DFT results

[DFT (r2SCAN)] α-Al2O3, vacancy-mediated Y diffusion on the Al sublattice, path: the lowest for long-range travel, charge -3 (remark: a rival form or path lies close; it may have changed its form; not checked against measurements): migration barrier at +2% biaxial strain in the (001) plane = 2.311 eV